Calculations on ordered Ba0.5Sr0.5Pb3 (space group #225) with PBE+D3(BJ) (remark: doubtful: the cell and its end members may not have kept one structure) yield an energy of mixing ΔE_mix (reference states: SrPb3 and BaPb3, both in space group Pm-3m) of 5.554 meV per atom.